Simulation summary

a-TiO2 slab with 4.1 surface OH per nm², reaction O-[C6H11]* + Ru(EtCp)2 → O-Ru(EtCp)* + [C6H11]EtCp (Ru(EtCp)2 = bis(ethylcyclopentadienyl)ruthenium) at a full inhibitor layer of 3-hexyne (bound by hexyne + H* → C6H11*; 2.7 per nm²), 1.46 nm² supercell, gas pressure 10 Pa by transition-state theory on optB88-vdW//r2SCAN+rVV10 (remark: not checked against measurements; a higher saddle may lie on the way; an unconfirmed saddle; one patch of a glass that a learned potential made; with estimated vibrations) => Arrhenius activation energy of the reaction from the adsorbed state at 250 °C 2.92 eV, decadic logarithm of the rate coefficient in s⁻¹ for reaction out of the adsorbed state at 250 °C -15.4, log10(k_rev/s⁻¹) at 250 °C -2.6, log10 of the reactive sticking probability at 250 °C -26.0
Cu2O(100) with bridging OH at an areal density of 5.6/nm², standing in for copper's native oxide, reaction O-H* + Si(nPr)(OMe)3 → O-Si(nPr)(OMe)2* + MeOH (Si(nPr)(OMe)3 = trimethoxy(propyl)silane), 1.43 nm² supercell, gas pressure 10 Pa by transition-state theory on HSE06-D3(BJ)//r2SCAN+rVV10 (remark: r2SCAN+rVV10 missed its lab check on sticking probabilities) => Arrhenius activation energy of the reaction from the adsorbed state at 250 °C 1.07 eV, decadic logarithm of the rate coefficient in s⁻¹ for reaction out of the adsorbed state at 250 °C 0.4, log10(k_rev/s⁻¹) at 250 °C -1.9, log10 of the reactive sticking probability at 250 °C -8.5
a-HfO2 slab with 6.7 surface OH per nm², reaction O-H* + Hf(MeCp)2Me(OMe) → O-Hf(MeCp)2Me* + MeOH (Hf(MeCp)2Me(OMe) = methoxo(methyl)bis(methylcyclopentadienyl)hafnium) at a full inhibitor layer of bis(dimethylamino)dimethylsilane (bound by SiMe2(NMe2)2 + H* → SiC4H12N* + C2H7N; 1.7 per nm²), less one molecule per cell,, 1.19 nm² supercell, gas pressure 10 Pa by transition-state theory on optB88-vdW//r2SCAN+rVV10 (remark: not checked against measurements; one patch of a glass that a learned potential made; with estimated vibrations) => Arrhenius activation energy of the reaction from the adsorbed state at 250 °C 1.08 eV, decadic logarithm of the rate coefficient in s⁻¹ for reaction out of the adsorbed state at 250 °C -0.6, log10 of the reactive sticking probability at 250 °C -4.0
bare Ru(0001), reaction IiPr → C9H15N2* + H* (by C-H scission; IiPr = 1,3-diisopropylimidazol-2-ylidene), 1.01 nm² cell, gas at 10 Pa by transition-state theory on rev-vdW-DF2//r2SCAN+rVV10 (remark: this method missed its lab check on sticking probabilities; crowded by its periodic images) => Arrhenius activation energy of the reaction from the adsorbed state at 250 °C 0.49 eV, decadic logarithm of the rate coefficient in s⁻¹ for reaction out of the adsorbed state at 250 °C 8.4, log10(k_rev/s⁻¹) at 250 °C 6.5, log10 of the reactive sticking probability at 250 °C 0.0
bare Co(0001), reaction Ru(EtCp)2 → C14H17Ru* + H* (by C-H scission; Ru(EtCp)2 = bis(ethylcyclopentadienyl)ruthenium) at a full inhibitor layer of butanethiol (bound by BuSH → C4H9S* + ½ H2; 6.1 per nm²), 1.47 nm² cell, gas at 10 Pa by transition-state theory on optB88-vdW//r2SCAN+rVV10 (remark: not checked against measurements; a surface atom is drawn up, over an unknown barrier; from a constrained structure, not a true saddle; with estimated vibrations) => Arrhenius activation energy of the reaction from the adsorbed state at 250 °C 4.87 eV, decadic logarithm of the rate coefficient in s⁻¹ for reaction out of the adsorbed state at 250 °C -33.9, log10 of the reactive sticking probability at 250 °C -46.6
hydroxylated monoclinic ZrO2(-111) with 4.5 bridging OH nm⁻², reaction C4H12NOSi* + H2 → C4H13NOSi + H* at a full inhibitor layer of bis(dimethylamino)dimethylsilane (bound by SiMe2(NMe2)2 + H* → SiC4H12N* + C2H7N; 2.3 per nm²), 1.33 nm² supercell, gas pressure 10 Pa by transition-state theory on r2SCAN+rVV10 (remark: this method missed its lab check on layers' densities and losses; a higher saddle may lie on the way; with estimated vibrations) => Arrhenius activation energy of the reaction from the adsorbed state at 250 °C 1.69 eV, log10 of the first-order pre-exponential factor for reaction of the adsorbed species in s⁻¹ at 250 °C 11.5, decadic logarithm of the rate coefficient in s⁻¹ for reaction out of the adsorbed state at 250 °C -4.8, log10(k_rev/s⁻¹) at 250 °C 13.0, log10 of the reactive sticking probability at 250 °C -22.1
bare W(110) slab, reaction Hf(NMe2)4 → C8H23HfN4* + H* (by C-H scission; Hf(NMe2)4 = tetrakis(dimethylamido)hafnium) at a full inhibitor layer of trimethylamine (bound by NMe3 → C3H8N* + ½ H2; 3.4 per nm²), less one molecule per cell,, 1.48 nm² supercell, gas pressure 10 Pa by transition-state theory on r2SCAN+rVV10 (remark: not checked against measurements; with estimated vibrations) => Arrhenius activation energy of the reaction from the adsorbed state at 250 °C 0.66 eV, log10 of the first-order pre-exponential factor for reaction of the adsorbed species in s⁻¹ at 250 °C 8.5, decadic logarithm of the rate coefficient in s⁻¹ for reaction out of the adsorbed state at 250 °C 2.2, log10(k_rev/s⁻¹) at 250 °C -1.3, log10 of the reactive sticking probability at 250 °C -9.4
amorphous Si3N4 surface with 4.3 NH2 nm⁻² and 4.3 NH nm⁻², reaction [C5H7O2]* + HfCp(OMe)3 → OMe* + [C5H7O2]Hf(C5H5)(OMe)2 (HfCp(OMe)3 = (cyclopentadienyl)trimethoxohafnium) at a full inhibitor layer of acetylacetone (enol) (bound by Hacac + NH2* → C5H7O2* + NH3; 3.4 per nm²), 1.16 nm² supercell, gas pressure 10 Pa by transition-state theory on r2SCAN+rVV10 (remark: not checked against measurements; from a constrained structure, not a true saddle; its edge-sharing tetrahedra may be unusually reactive; one patch of a glass that a learned potential made; the slab has a lower form; with estimated vibrations) => Arrhenius activation energy of the reaction from the adsorbed state at 250 °C 4.24 eV, log10 of the first-order pre-exponential factor for reaction of the adsorbed species in s⁻¹ at 250 °C 9.0, decadic logarithm of the rate coefficient in s⁻¹ for reaction out of the adsorbed state at 250 °C -31.8, log10 of the reactive sticking probability at 250 °C -42.8